DFT results

With transition-state theory on ωB97M-V//r²SCAN+rVV10 with a CCSD(T) cluster correction, we obtain for the etch step (*O)SiF3 + H2O(g) → *OH + SiF3(OH)(g) (H2O breaking the last Si-O back bond; once the site has reacted with 1 HF) on α-quartz SiO2(0001) with 9.7 geminal silanols per nm² (1.44 nm² cell) (remark: r2SCAN+rVV10 missed its lab check on barriers) a log10 of the rate per empty site in s⁻¹ for gas-phase reactant at 1 Torr crossing the barrier at 25 °C of -16.6, a log10 of the rate per empty site in s⁻¹ for gas-phase reactant at 1 Torr crossing the barrier at 250 °C of -9.1, a log10 of the rate per empty site in s⁻¹ for gas-phase reactant at 1 Torr crossing the barrier at 600 °C of -5.0, a log10 k (k in s⁻¹) at 25 °C, starting from the adsorbed state of -8.2 and a log10 k (k in s⁻¹) at 250 °C, starting from the adsorbed state of 0.9.
With transition-state theory on HSE06-D3(BJ)//r²SCAN+rVV10, we obtain for the etch step (*Si)2(*SiH)SiF + HF(g) → (*Si)(*SiH)SiF2 + *SiH (HF breaking the Si-Si back bond; biaxially strained by -2%) on dimerized Si(100)-(2×1) with one terminal Si-H bond per dimer atom (1.14 nm² cell) (remark: r2SCAN+rVV10 missed its lab check on barriers) a log10 reaction rate (s⁻¹ per free site, from gas, 1 Torr, 25 °C) of -19.8, a log10 reaction rate (s⁻¹ per free site, from gas, 1 Torr, 250 °C) of -10.0, a log10 reaction rate (s⁻¹ per free site, from gas, 1 Torr, 600 °C) of -4.6, a log₁₀ of the surface reaction rate constant k (s⁻¹) from the adsorbed state at 25 °C of -14.8, a log₁₀ of the surface reaction rate constant k (s⁻¹) from the adsorbed state at 250 °C of -3.1 and a log₁₀ of the surface reaction rate constant k (s⁻¹) from the adsorbed state at 600 °C of 3.2.
Calculations on the ligand transfer F* + SiHCl(CH3)2 → H* + SiFCl(CH3)2, which hands H to the added Al atom (originally bonded to 5 F) on (01-12) face of α-AlF3 after addition of one AlF3 formula unit (1.92 nm² cell) with transition-state theory on ωB97M-V//r²SCAN+rVV10 (remark: r2SCAN+rVV10 missed its lab check on barriers; a lower path may exist; the barrier may be largely the molecule's release from another site) yield a log10 of the rate per empty site in s⁻¹ for gas-phase reactant at 1 Torr crossing the barrier at 150 °C of -12.2, a log10 of the rate per empty site in s⁻¹ for gas-phase reactant at 1 Torr crossing the barrier at 250 °C of -9.9, a log10 of the rate per empty site in s⁻¹ for gas-phase reactant at 1 Torr crossing the barrier at 350 °C of -8.2, a log10 k (k in s⁻¹) at 150 °C, starting from the adsorbed state of -11.8, a log10 k (k in s⁻¹) at 250 °C, starting from the adsorbed state of -7.3 and a log10 k (k in s⁻¹) at 350 °C, starting from the adsorbed state of -4.1.
Calculations on the etch step CH3Cl(g) → CH3 (on 1 O) + Cl (on 1 Mg) (CH3Cl breaking its C-Cl bond) on bare MgO(100) (1.41 nm² cell) with transition-state theory on rev-vdW-DF2//r²SCAN+rVV10 (remark: not checked against measurements) yield a log10 reaction rate (s⁻¹ per free site, from gas, 1 Torr, 25 °C) of -21.3, a log10 reaction rate (s⁻¹ per free site, from gas, 1 Torr, 250 °C) of -10.9, a log10 reaction rate (s⁻¹ per free site, from gas, 1 Torr, 600 °C) of -5.2, a log₁₀ of the surface reaction rate constant k (s⁻¹) from the adsorbed state at 25 °C of -16.0, a log₁₀ of the surface reaction rate constant k (s⁻¹) from the adsorbed state at 250 °C of -3.8 and a log₁₀ of the surface reaction rate constant k (s⁻¹) from the adsorbed state at 600 °C of 2.7.
With transition-state theory on RPBE//r²SCAN+rVV10, we obtain for the ligand transfer F* + BCl3 → Cl* + BFCl2, which hands Cl to a top Hf atom (originally bonded to 6 F) on HfF4 (100) (1.52 nm² cell) (remark: r2SCAN+rVV10 missed its lab check on barriers) a log10 of the rate per empty site in s⁻¹ for gas-phase reactant at 1 Torr crossing the barrier at 150 °C of -7.7, a log10 of the rate per empty site in s⁻¹ for gas-phase reactant at 1 Torr crossing the barrier at 250 °C of -6.1 and a log10 of the rate per empty site in s⁻¹ for gas-phase reactant at 1 Torr crossing the barrier at 350 °C of -4.9.
With transition-state theory on ωB97M-V//r²SCAN+rVV10 with a CCSD(T) cluster correction, we obtain for the reaction Ge-H* + AlMe3 → Ge-AlMe2* + CH4 (ligand exchange on a hydrogen-ended surface) on 2×1-reconstructed Ge(100) with each dimer atom terminated by one H (1.28 nm² cell) (remark: not checked against measurements) a base-10 logarithm of the per-site rate (s⁻¹, per free site) of barrier crossing from the gas at 1 Torr and 100 °C of -6.6, a base-10 logarithm of the per-site rate (s⁻¹, per free site) of barrier crossing from the gas at 1 Torr and 200 °C of -5.1, a base-10 logarithm of the per-site rate (s⁻¹, per free site) of barrier crossing from the gas at 1 Torr and 300 °C of -4.1, a base-10 logarithm of the per-site rate (s⁻¹, per free site) of barrier crossing from the gas at 1 Torr and 400 °C of -3.4, a log10 k (s⁻¹) for barrier crossing from the adsorbed state, 100 °C of -1.6 and a log10 k (s⁻¹) for barrier crossing from the adsorbed state, 200 °C of 1.5.
With transition-state theory on HSE06-D3(BJ)//r²SCAN+rVV10 with a ωB97M-V cluster correction, we obtain for the etch step (*Ge)(*Si)SiCl2 + HCl(g) → (*Si)SiCl3 + *GeH (HCl breaking the Si-Ge back bond; once the site has reacted with 1 Cl2) on Si0.5Ge0.5(100)-(2×1) slab with every dimer atom bonded to a single Cl (1.22 nm² cell) (remark: r2SCAN+rVV10 missed its lab check on barriers; a lower path may exist; includes the strain of a crowded layer; one random arrangement of the alloy) a log10 of the rate per empty site in s⁻¹ for gas-phase reactant at 1 Torr crossing the barrier at 25 °C of -30.0, a log10 of the rate per empty site in s⁻¹ for gas-phase reactant at 1 Torr crossing the barrier at 250 °C of -16.2, a log10 of the rate per empty site in s⁻¹ for gas-phase reactant at 1 Torr crossing the barrier at 600 °C of -8.7, a log10 k (k in s⁻¹) at 25 °C, starting from the adsorbed state of -23.6 and a log10 k (k in s⁻¹) at 250 °C, starting from the adsorbed state of -8.8.
Calculations on the reaction N2(g) → N2* (addition to dangling bonds; one N atom bonds to each site) at an atom of a step's edge and a top atom bonded to it (bare Si and bare C) on H-covered 4H-SiC(000-1) with bilayer steps, apart from the reacting sites (2.62 nm² cell) with transition-state theory on rev-vdW-DF2//r²SCAN+rVV10 (remark: r2SCAN+rVV10 missed its lab check on barriers) yield a base-10 logarithm of the per-site rate (s⁻¹, per free site) of barrier crossing from the gas at 1 Torr and 1100 °C of -1.7, a base-10 logarithm of the per-site rate (s⁻¹, per free site) of barrier crossing from the gas at 1 Torr and 1350 °C of -1.0 and a base-10 logarithm of the per-site rate (s⁻¹, per free site) of barrier crossing from the gas at 1 Torr and 1600 °C of -0.6.
With transition-state theory on HSE06-D3(BJ)//r²SCAN+rVV10, we obtain for the ligand transfer F* + AlCl(CH3)2 → CH3* + AlFCl(CH3), which hands CH3 to a top Al atom (originally bonded to 3 O and 3 F) on fluorinated alpha-Al2O3(0001), 15.3 F/nm² (1.37 nm² cell) (remark: r2SCAN+rVV10 missed its lab check on barriers; a surface atom is also pulled from its site; the products lie above the transition state) a log10 of the rate per empty site in s⁻¹ for gas-phase reactant at 1 Torr crossing the barrier at 150 °C of -16.2, a log10 of the rate per empty site in s⁻¹ for gas-phase reactant at 1 Torr crossing the barrier at 250 °C of -13.1, a log10 of the rate per empty site in s⁻¹ for gas-phase reactant at 1 Torr crossing the barrier at 350 °C of -10.9, a log10 k (k in s⁻¹) at 150 °C, starting from the adsorbed state of -9.3, a log10 k (k in s⁻¹) at 250 °C, starting from the adsorbed state of -5.2 and a log10 k (k in s⁻¹) at 350 °C, starting from the adsorbed state of -2.4.
With transition-state theory on rev-vdW-DF2//r²SCAN+rVV10, we obtain for the etch step (*N)2(*NH)SiF + H2O(g) → (*N)(*NH)SiF(OH) + *NH (H2O breaking the Si-N back bond (to *N)) on amorphous Si3N4 functionalized with NH2 (4.3/nm²) and NH (4.3/nm²) (at the Si that starts bonded to F at 1.61, N at 1.70, N at 1.78 and N at 1.82 Å, whose 1.82 Å bond breaks, 1.16 nm² cell) (remark: r2SCAN+rVV10 missed its lab check on barriers; its edge-sharing tetrahedra may be unusually reactive; one patch of a glass that a learned potential made; one site of one small amorphous model; the surface is metastable, as it has a lower form) a log10 reaction rate (s⁻¹ per free site, from gas, 1 Torr, 250 °C) of -5.3, a log10 reaction rate (s⁻¹ per free site, from gas, 1 Torr, 600 °C) of -2.6, a log₁₀ of the surface reaction rate constant k (s⁻¹) from the adsorbed state at 25 °C of -11.4, a log₁₀ of the surface reaction rate constant k (s⁻¹) from the adsorbed state at 250 °C of -1.6 and a log₁₀ of the surface reaction rate constant k (s⁻¹) from the adsorbed state at 600 °C of 3.5.
With transition-state theory on r²SCAN+rVV10, we obtain for the reaction Al(CH3)3(g) + H* → Al(CH3)2* + CH4(g) (exchange with a surface group; the molecule's C atom bonds to the surface group's H atom, and the rest of the molecule stays on the surface) at a surface P atom on H-covered GaP(001)-2×2 (one H on each dimer, 1.18 nm² cell) (remark: not checked against measurements) a base-10 logarithm of the per-site rate (s⁻¹, per free site) of barrier crossing from the gas at 1 Torr and 400 °C of 1.3, a base-10 logarithm of the per-site rate (s⁻¹, per free site) of barrier crossing from the gas at 1 Torr and 550 °C of 1.1, a base-10 logarithm of the per-site rate (s⁻¹, per free site) of barrier crossing from the gas at 1 Torr and 700 °C of 1.0, a log10 k (s⁻¹) for barrier crossing from the adsorbed state, 400 °C of 6.6, a log10 k (s⁻¹) for barrier crossing from the adsorbed state, 550 °C of 7.6 and a log10 k (s⁻¹) for barrier crossing from the adsorbed state, 700 °C of 8.4.
With transition-state theory on RPBE//r²SCAN+rVV10, we obtain for the reaction WF6 → WF5* + F* (dissociative adsorption) on O(2×1)/Mo(110) (θ = 0.50 ML, threefold hollow) (1.12 nm² cell) (remark: r2SCAN+rVV10 missed its lab check on barriers; a structure isn't fully relaxed) a base-10 logarithm of the per-site rate (s⁻¹, per free site) of barrier crossing from the gas at 1 Torr and 100 °C of -14.1, a base-10 logarithm of the per-site rate (s⁻¹, per free site) of barrier crossing from the gas at 1 Torr and 200 °C of -11.0, a base-10 logarithm of the per-site rate (s⁻¹, per free site) of barrier crossing from the gas at 1 Torr and 300 °C of -8.9 and a base-10 logarithm of the per-site rate (s⁻¹, per free site) of barrier crossing from the gas at 1 Torr and 400 °C of -7.5.
With transition-state theory on r²SCAN+rVV10, we obtain for the etch step *TiF + HF(g) → *TiF-F + H (on 1 O) (HF splitting its H-F bond; once the site has reacted with 1 HF) on bare tetragonal SrTiO3(001), TiO2-ended (1.21 nm² cell) (remark: not checked against measurements; a barrierless path may exist; a higher saddle may lie on the way; a lower path may exist; a surface atom is also pulled from its site) a log10 of the rate per empty site in s⁻¹ for gas-phase reactant at 1 Torr crossing the barrier at 250 °C of 1.9, a log10 of the rate per empty site in s⁻¹ for gas-phase reactant at 1 Torr crossing the barrier at 600 °C of 2.0, a log10 k (k in s⁻¹) at 25 °C, starting from the adsorbed state of -4.8, a log10 k (k in s⁻¹) at 250 °C, starting from the adsorbed state of 2.7 and a log10 k (k in s⁻¹) at 600 °C, starting from the adsorbed state of 6.7.
With transition-state theory on HSE06-D3(BJ)//r²SCAN+rVV10, we obtain for the reaction SiH3CH3(g) → SiH2CH3* + H* (dissociative adsorption; SiH2CH3 goes to the Ga atom and H to the Ge atom) at the two atoms of one dimer (bare Ge and bare Ga) on clean Ge(001)-2×1 (2.56 nm² cell) (remark: r2SCAN+rVV10 missed its lab check on barriers; one fragment hasn't reached its own site) a base-10 logarithm of the per-site rate (s⁻¹, per free site) of barrier crossing from the gas at 1 Torr and 300 °C of 0.0, a base-10 logarithm of the per-site rate (s⁻¹, per free site) of barrier crossing from the gas at 1 Torr and 400 °C of 0.3, a base-10 logarithm of the per-site rate (s⁻¹, per free site) of barrier crossing from the gas at 1 Torr and 500 °C of 0.5, a log10 k (s⁻¹) for barrier crossing from the adsorbed state, 300 °C of 5.7, a log10 k (s⁻¹) for barrier crossing from the adsorbed state, 400 °C of 6.7 and a log10 k (s⁻¹) for barrier crossing from the adsorbed state, 500 °C of 7.4.